Simulation summary

## a bilayer of α-In2Se3 (fourfold side down) on α-In2Se3 (fourfold side up) in AcBbA BcCaB stacking, at +2% biaxial strain, sites lettered from the bottom, anions in capitals
DFT (LDA) results
remark: not checked against measurements; a layer's own planes slip at some shifts, so it may keep its form only by symmetry
vertical separation between the closest atomic planes of neighboring layers: 2.838 Å
ΔV (top vacuum − bottom vacuum): 0.3 mV
in-plane rigid-layer mode frequency: 14.0 cm^-1
interlayer breathing frequency ω<sub>LB</sub> in the rigid-layer model: 23.0 cm^-1
average electrostatic potential at the top-layer atoms relative to the bottom-layer atoms: -2.0 mV

## titanium trialuminide (I4/mmm, tetragonal), fluorine interstitial defect (F<sub>i</sub>), tetragonal D0_22-ordered, space group I4/mmm (No. 139)
DFT-PBEsol results
remark: not checked against measurements
E<sub>f</sub> − E<sub>f</sub>,min for F sites, Al-rich limit bounded by zero native defect formation energy: 1.08 eV
E<sub>f</sub> − E<sub>f</sub>,min for F sites, Ti-rich limit bounded by zero native defect formation energy: 0.00 eV
E<sub>f</sub> − E<sub>f</sub>,min for F sites at mid-range chemical potentials: 0.15 eV

## Co(0001) (clean surface), HfCl4 adsorbed on a full inhibitor layer of aniline (bound by aniline → C6H6N* + ½ H2; 2.0 per nm²), 1.47 nm² slab cell, gas phase at 10 Pa
transition-state theory on optB88-vdW//r2SCAN+rVV10 results
remark: not checked against measurements; the inhibitors move aside, over an unknown barrier; with estimated vibrations
log10 θ<sub>eq</sub> of the intact molecule at 250 °C, neglecting reactions: 0.0

## CHCO(ads) → CHC(ads) + O(ads) on the Ir(211) surface
optB88-vdW//rev-vdW-DF2 results
remark: the same calculation in rev-vdW-DF2 missed its lab check
forward barrier E<sub>a</sub>,fwd, referenced to the adsorbed reactant: 1.62 eV

## β-silicon nitride (P6<sub>3</sub>/m, hexagonal), vacant nitrogen site next to carbon at the nitrogen position (Va<sub>N</sub>–C<sub>N</sub>), q = +2, point group C1, approximately Cs
DFT (r2SCAN) results
remark: the structure may be metastable in r2SCAN
smallest bond length r(C–Si) at the defect centre: 1.681 Å
total spin magnetic moment: 0 μB

## zinc-blende ZnS, phosphorus at the sulfur position (P<sub>S</sub>), lowest-energy configuration for each charge state
hybrid DFT (HSE06) results
remark: not checked against measurements
thermodynamic transition level ε(0/-1) relative to the valence band maximum at a hydrostatic volumetric strain of -1.5%: 0.838 eV
thermodynamic transition level ε(0/-1) relative to the valence band maximum at a hydrostatic volumetric strain of +1.5%: 0.854 eV
defect level (0/-1) above E<sub>v</sub> with -2% biaxial strain in the (001) plane, in the energetically preferred orientation: 0.834 eV
defect level (0/-1) above E<sub>v</sub> with +2% biaxial strain in the (001) plane, in the energetically preferred orientation: 0.811 eV
defect level E(0/-1) − E<sub>v</sub> in the most stable orientation, uniaxially stressed along [110] to -1% strain: 0.831 eV
defect level E(0/-1) − E<sub>v</sub> in the most stable orientation, uniaxially stressed along [110] to +1% strain: 0.836 eV

## dissociation of adsorbed HCO into CO* and H* on Si-terminated t-MoSi<sub>2</sub>(112) (tetragonal)
RPBE//rev-vdW-DF2 results
remark: not checked against measurements
energy change of the surface reaction, each species adsorbed on its own: -0.02 eV

## HNMe2 adsorbed on fluorinated bixbyite In2O3(111), with 3.4 bridging F per nm², coverage 0.56 per nm², intact
RPBE-D3//r2SCAN+rVV10 results
remark: not checked against measurements
adsorption energy (negative if bound): -1.31 eV

## Cl-terminated Si(001)-(2×1) except at the reaction site, reaction GeCl2(g) → GeCl2* (addition to dangling bonds; the Ge atom bridges the two sites) at the two atoms of one dimer (bare Ge and bare Ge), 2.36 nm² slab cell
HSE06-D3(BJ)//r2SCAN+rVV10 results
remark: not checked against measurements
reaction energy relative to the separated reactants: -1.32 eV

## the gas-phase dissociation SiCl3(OH)⁻ → SiCl2(OH) + Cl⁻
ωB97M-V//ωB97X-D3(BJ) results
remark: not checked against measurements
ΔE<sub>diss</sub>(0 K): 1.69 eV

## Al(iPr-amd)(C2H5) adsorbed on Al-terminated θ-CuAl2(001), iPr-amd: N,N'-diisopropylacetamidinate
rev-vdW-DF2 results
remark: this method missed its lab check
energy of formation from Al(s), CH<sub>4</sub>(g), NH<sub>3</sub>(g) and H<sub>2</sub>(g): 5.76 eV

## gas-phase reaction Hf(NMe2)3(NEtMe) → Hf(NMe2)2(NEtMe) + NMe2
PBE0-D3(BJ) results
remark: not checked against measurements
BDE_298: 377.8 kJ mol⁻¹
molar reaction entropy Δ_rS_m at 298 K and 1 bar: 201 J/(mol K)

## OH-covered SiO<sub>2</sub> (101) surface (α-cristobalite model) with 4.9 (Si-O)3Si-OH groups per nm², etch step (*O)3SiF + HF(g) → (*O)2SiF2 + *OH (HF breaking the Si-O back bond, with a neighbouring group of the surface as the proton's relay), lateral cell area of 1.63 nm²
ωB97M-V//r2SCAN+rVV10 with a CCSD(T) cluster correction results
remark: not checked against measurements
pre-reaction adsorption energy, negative for a bound state: -0.59 eV
reaction energy from the separated reactants to the product: 0.31 eV

## SiO2 on diamond(111), C atom (bonded to 1 O at 1.42 Å and 3 C at 1.54 to 1.55 Å; 0.7 Å into the diamond from the interface) in a stack
HSE06 ΔSCF results
remark: atoms' shifts narrowly missed their lab check; one small model of the interface
core-level C 1s binding-energy shift (relative to the mean line inside the diamond): 1.40 eV

## InGaZnO<sub>4</sub>:Nb (R3m, 11.1% substitution on the In site, [Nb] = 1.4×10²¹ cm⁻³), crystal with Ga and Zn in separate layers, periodic array of neutral dopants, at the undoped r2SCAN lattice, site symmetry m
DFT (r2SCAN) results
remark: not checked against measurements; another form is close in energy, and other methods may prefer it
spin magnetic moment per dopant atom: 1 μB
average relative lattice constant change expected on relaxing the supercell: 0.148 %
stress-free strain along c: 0.121 %
strain normal to the c axis if the cell were allowed to relax: 0.161 %
linear lattice dilation per unit dopant density: 1.08 Å3
calculated lattice-strain component of ΔE<sub>g</sub> upon doping: -0.016 eV

## a 2-atom Co cluster on bare β-Mo2N(001), lowest flat-lying form
DFT-PBEsol results
remark: its magnetic state differs between methods
shortest Co-Co bond length in the cluster: 2.28 Å
min. distance to a surface nitrogen atom: 1.76 Å
cluster net charge from Bader analysis: -0.42 e
net spin magnetisation of the cluster by Hirshfeld partitioning: 1.4 μB
energy to detach the cluster from the support with its shape held frozen (positive if bound): 6.90 eV

## V_Se–V_Se (adjacent, opposite faces) in free-standing 1T-HfSe<sub>2</sub> monolayer
dielectric-dependent range-separated hybrid r2SCAN results
remark: a further charge may be stable
stable charge state at midgap Fermi level: 2 e
stable charge state, max.: 2 e
stable charge state, min.: 0.00 e

## Al-doped polar orthorhombic HfO<sub>2</sub> (Pca2₁) with Al on 6.25% of cation sites, compensating vacancies on 1.56% of O sites, and the dopants filling adjacent cation planes normal to b in turn, stress-free Hf<sub>30</sub>Al<sub>2</sub>O<sub>63</sub> supercell, lowest-barrier unconstrained polarization reversal pathway found in 32 f.u.
DFT (r2SCAN) results
remark: not checked against measurements
ferroelectric switching barrier: 21.9 meV per formula unit

## InGaZnO<sub>4</sub> quenched into the amorphous state at 3 K ps⁻¹, O atom (neighbours Ga at 1.87 Å (which has 4 O), In at 2.17 Å (5 O), In at 2.20 Å (5 O), Zn at 2.36 Å (4 O)), defect-free, melt-quenched sample 3, broadened by 1 eV, energy scale aligned to the experimental peak of ZnO
r2SCAN with half a core hole results
remark: such values missed their lab check; a learned potential made the glass
X-ray absorption onset E<sub>onset</sub> at the O K edge (0.25 Mb criterion): 531.91 eV
spectral centroid E<sub>c</sub> of the oxygen K-edge absorption in the range 528 to 548 eV: 538.68 eV
E<sub>peak</sub> (O K-edge XAS, peak 1 of 3): 536.4 eV
energy of the 2nd of 3 peaks in the O K-edge XANES: 538.5 eV
O K-edge absorption peak energy (3rd of 3 peaks): 544.6 eV

## h-boron nitride, chromium interstitial defect (Cr<sub>i</sub>)
r2SCAN+rVV10 with HSE06 band edges results
remark: a lower state may be missing; an unsure finite-size correction; such peaks were too low in GaN
vertical emission energy for radiative electron capture by the +2 state: 3.26 eV

## rutile (001) TiO<sub>2</sub>/SnO<sub>2</sub> SL, 1 and 3 cation planes in turn, stress-free, space group Cmmm
r2SCAN+rVV10 results
remark: not checked against measurements
O contribution to the valence band maximum: 1
titanium character of the conduction-band-edge states: 0.80
tin character of the conduction-band-edge states: 0.15
oxygen character of the conduction-band-edge states: 0.05

## aqueous-phase peroxyacetic acid oxidation of the Ge-H bond in a GeH(SiH<sub>3</sub>)F-H cluster representing SiGe, explicit solvation by 3 extra waters, 1 molar etchant, oxidation in more than one elementary step
PBE0-D3(BJ)/SMD//B3LYP-D4 results
remark: this method missed its lab check; B3LYP-D4 and ωB97M-V disagree, so the saddle may be misplaced; ωB97M-V's barriers for Ge and SiGe are far above those from measured etch rates
Δ‡G at 25 °C (greatest increase from the reactants or any preceding local minimum): 102.0 kJ mol⁻¹
log10 of the pseudo-first-order Eyring rate constant per bond in s⁻¹ at 25 °C and 1 mol/L etchant: -5.1

## the gas-phase dissociative ionization e⁻ + In(NH2)3 → In(NH2)2⁺ + NH2 + 2 e⁻
B2GP-PLYP-D3(BJ)//ωB97X-D3(BJ) results
remark: not checked against measurements
thermodynamic threshold energy at 0 K: 9.66 eV

## the gas-phase dissociative ionization e⁻ + TiCl4(OMe2) → TiCl3(OMe2)⁺ + Cl + 2 e⁻
ωB97M-V//ωB97X-D3(BJ) results
remark: not checked against measurements
thermodynamic threshold energy at 0 K: 10.28 eV